Computed values

1. LiNbO3-type TaLiO3, cadmium on the tantalum site: hybrid DFT (HSE06) (remark: this charge state isn't settled) nearest-neighbour distance d_NN of Cd (neighbour: O), charge +3 2.11 angstrom, magnitude of the Cd displacement from its lattice site for defect charge +3 0.07 angstrom, nearest-neighbour distance d_NN of Cd (neighbour: O), charge +2 2.11 angstrom, magnitude of the Cd displacement from its lattice site for defect charge +2 0.07 angstrom, nearest-neighbour distance d_NN of Cd (neighbour: O), charge +1 2.10 angstrom, magnitude of the Cd displacement from its lattice site for defect charge +1 0.11 angstrom
2. rhombohedral TiZrPb2O6 (R3m), cadmium on the titanium site: hybrid DFT (HSE06) (remark: this charge state isn't settled) nearest-neighbour distance d_NN of Cd (neighbour: O), charge +2 2.12 angstrom, magnitude of the Cd displacement from its lattice site for defect charge +2 0.10 angstrom, nearest-neighbour distance d_NN of Cd (neighbour: O), charge -2 2.16 angstrom, magnitude of the Cd displacement from its lattice site for defect charge -2 0.03 angstrom